Q: What does r2SCAN+U shifted to the HSE06 gap give for triclinic Sr2ZrVO6 (space group #2)?
A: The refractive index at long wavelengths is 2.12, the electronic permittivity is 4.49, the refractive index at 589 nm is 2.20, the birefringence at long wavelengths is 0.036, the birefringence at 589 nm is 0.062 and the onset of direct absorption at 1 per μm is 2.80 eV.

Task: estimate the r2SCAN+U shifted to the HSE06 gap result for monoclinic Li3MnSbO6 (space group #5).
Answer: refractive index at long wavelengths 1.99, electronic permittivity 3.95, refractive index at 589 nm 2.05, birefringence at long wavelengths 0.158, birefringence at 589 nm 0.182 and Abbe number 22

Task: estimate the r2SCAN shifted to the HSE06 gap result for orthorhombic La2ZnSnS5 (space group #36).
Answer: refractive index at long wavelengths 2.90, electronic permittivity 8.41, refractive index at 589 nm 3.30, birefringence at long wavelengths 0.024, birefringence at 589 nm 0.127 and onset of direct absorption at 1 per μm 1.69 eV

Task: estimate the r2SCAN+rVV10 shifted to the HSE06 gap result for tetragonal In2SeS2 (space group #109).
Answer: refractive index at long wavelengths 2.25, electronic permittivity 5.08, refractive index at 589 nm 2.39, birefringence at long wavelengths 0.048, birefringence at 589 nm 0.039 and onset of direct absorption at 1 per μm 2.73 eV

Q: What does r2SCAN+rVV10 shifted to the HSE06 gap give for monoclinic C3H16N6O2S3 (space group #15)?
A: The refractive index at long wavelengths is 1.77, the electronic permittivity is 3.14, the refractive index at 589 nm is 1.81, the birefringence at long wavelengths is 0.058, the birefringence at 589 nm is 0.060 and the Abbe number is 28.

Q: What does r2SCAN+rVV10 shifted to the HSE06 gap give for monoclinic KNaZnCl4 (space group #11)?
A: The refractive index at long wavelengths is 1.64, the electronic permittivity is 2.68, the refractive index at 589 nm is 1.66, the birefringence at long wavelengths is 0.015, the birefringence at 589 nm is 0.015 and the Abbe number is 47.

Task: estimate the r2SCAN shifted to the HSE06 gap + SOC result for monoclinic Ba2HgO2At2 (space group #12).
Answer: refractive index at long wavelengths 2.18, electronic permittivity 4.76, refractive index at 589 nm 2.29, birefringence at long wavelengths 0.088, birefringence at 589 nm 0.115 and Abbe number 14

Task: estimate the r2SCAN+U shifted to the HSE06 gap result for triclinic RbFeAs2O7 (space group #2).
Answer: refractive index at long wavelengths 1.77, electronic permittivity 3.12, refractive index at 589 nm 1.80, birefringence at long wavelengths 0.036, birefringence at 589 nm 0.040 and Abbe number 28